Simulation summary

Crystal & Case & Functional & Mean number of bonds to the surface [per molecule] & Mean bond length from the molecule's O to the surface's W [Å] \\
\hline
clean W(110) & ordered monolayer of the phosphonic acid C6H7O3P (R-PO(OH)2 → RPO3* + H2, R = phenyl), molecular coverage 4.04 nm⁻², 2 per periodic cell & rev-vdW-DF2 & 3 & 2.06 \\